Calculated properties

| Formula | Symmetry | Case | Theory | Result |
|---|---|---|---|---|
| tetragonal IrPdZnSn | No. 119 | point defect V_{Ir}[0], 32-atom cell | SOGGA11 | density of states within about 0.4 eV of the Fermi level 0.395 states/eV per atom |
| HfRhCoIn | I-4m2 | - | DFT (r2SCAN) | density of states within about 0.4 eV of the Fermi level 0.312 states/eV per atom; largest spin moment on one atom 1.508 μB |
| monoclinic Al5N4As | No. 8 | point defect O_{N} (site 1 of 2), 1 in 12 | HISS | density of states within about 0.4 eV of the Fermi level 0.044 states/eV per atom |
| tetragonal TiNbRu2 | No. 123 | - | DFT (r2SCAN) | density of states within about 0.4 eV of the Fermi level 0.752 states/eV per atom |
| monoclinic strontium triarsenide (SrAs3) | No. 12 | point defect Si_{As} (3-fold site), 1 in 48 | DFT (PBEsol) | density of states within about 0.4 eV of the Fermi level 0.138 states/eV per atom |
| tetragonal CrAg3S4 | No. 121 | point defect V_{Cr}[0], 32-atom cell | hybrid DFT (HSE06) | density of states within about 0.4 eV of the Fermi level 0.366 states/eV per atom; largest spin moment on one atom 1.975 μB |
| cubic nickel disilicide (NiSi2) | No. 225 | point defect Co_{Si}, 1 in 32 | BEEF-vdW | density of states within about 0.4 eV of the Fermi level 0.312 states/eV per atom |
| Mg7TiH16 | Fm-3m | neutral Mg vacancy (site 2 of 2), 24-atom cell | r²SCAN+SOC | density of states within about 0.4 eV of the Fermi level 0.116 states/eV per atom; net spin moment of the cell 0.776 μB; largest spin moment on one atom 0.590 μB; largest orbital moment on one atom, in size 0.010 μB |
| hexagonal Ti2TlC | No. 194 | point defect Si_{C}, 1 in 8 | DFT (LDA) | density of states within about 0.4 eV of the Fermi level 0.444 states/eV per atom |
| HfNi2Si3 | C2/m | neutral C interstitial, 48-atom cell | hybrid DFT (HSE06) | density of states within about 0.4 eV of the Fermi level 0.247 states/eV per atom |
| rhombohedral Pt5Cu3 | No. 166 | - | DFT (LDA) | density of states within about 0.4 eV of the Fermi level 0.717 states/eV per atom |
| orthorhombic Mg5Sc3 | No. 65 | point defect Ta_{Sc} (14-fold site), 1 in 12 | hybrid DFT (HSE06) | density of states within about 0.4 eV of the Fermi level 0.602 states/eV per atom |